Calculated properties

DFT-PBE gives rhombohedral MgZnO$_{2}$ (space group R$\bar{3}$m, No. 166) a lowest optical phonon frequency at Γ (imaginary shown as negative) of 151.2 cm-1 and an average high-frequency dielectric constant of 4.067.
PET-MAD-S 1.6 (machine-learned potential) predicts that tetragonal TaNbN (space group P4/nmm, No. 129) has a lowest optical phonon frequency at Γ (imaginary shown as negative) of 106.1 cm-1.